First-principles data

At the DFT (PBEsol) level, TiNb2Mo3 (Cmmm, #65) (+1.5% biaxial strain in the (010) plane) shows a density of states within about 0.2 eV of the Fermi level of 0.993 states/eV per atom, an energy relative to the unstrained cell of 4.277 meV/atom and a mean in-plane stress, positive in tension of 3.268 GPa.
At the DFT (r2SCAN) level, Li14P2N6O3 (P-3, #147) (+2.4% biaxial strain in the (0001) plane) shows a mean electron effective mass of 0.64 electron masses.
At the DFT (PBEsol) level, K5AgAs2 (R-3m) shows a bulk modulus of 19 GPa.
At the hybrid DFT (HSE06) level, Rb2CrCl2Br2 (I4/mmm) (spins alternating (001) planes) shows a largest spin moment on one atom of 3.709 μB.
According to DFT (r2SCAN), PtPdHgIn (Pmmm) has a density of 14.53 g/cm³, a mean distance to the nearest neighbour of 2.861 Å and a shortest distance from Pt to its first shell of neighbours of 2.861 Å.
According to rVV10, Ba2ScFeO6 (P4/mmm) (spins parallel) has a volume of 13.4 Å³ per atom.
According to DFT (LDA), sodium zinc antimonide (NaZnSb) (P4/nmm, #129) (-1.5% biaxial strain in the (001) plane) has a density of states within about 0.2 eV of the Fermi level of 0.112 states/eV per atom, an energy relative to the unstrained cell of 2.497 meV/atom and a mean in-plane stress, positive in tension of -1.275 GPa.
According to DFT (LDA), SbGaSeTe2 (R3m, #160) (at 4 GPa) has a density of states within about 0.2 eV of the Fermi level of 0.241 states/eV per atom.
At the DFT (PBEsol) level, ScTaNb (P3m1) shows an elastic Debye temperature of 276.5 K.
At the hybrid DFT (HSE06) level, Cr3MnO8 (Cm) shows a net magnetic moment of 0.75 μB per atom.
According to DFT (r2SCAN), Al6N3As2Sb (Cm, #8) has a formation energy of -0.68 eV per atom.
According to rev-vdW-DF2, sodium hydrogen sulfide (NaHS) (P4/nmm, #129) has a volume of 18.9 Å³ per atom.